Q: What does r2SCAN give for TiPtIn [P-62m, no. 189]?
A: The g(E_F) is 0.21 per eV per atom.

Task: estimate the r2SCAN result for YPd9Au2 [P4/mmm, no. 123].
Answer: g(E_F) 0.92 per eV per atom

Task: estimate the r2SCAN result for Ti3InB [Pm-3m, no. 221].
Answer: g(E_F) 0.29 per eV per atom

Task: estimate the r2SCAN result for Zr4Al2S [C2/m, no. 12].
Answer: g(E_F) 0.63 per eV per atom

Q: What does r2SCAN+rVV10 give for NbTe2 [R-3m]?
A: The g(E_F) is 0.38 per eV per atom.

Task: estimate the r2SCAN result for CuTi4N3 [P63/mmc, no. 194].
Answer: g(E_F) 0.40 per eV per atom

Q: What does r2SCAN give for Pd2AuSn4 [R-3m]?
A: The g(E_F) is 0.34 per eV per atom.

Q: What does r2SCAN give for Co2Rh5Pt5 [C2/m]?
A: The g(E_F) is 1.08 per eV per atom.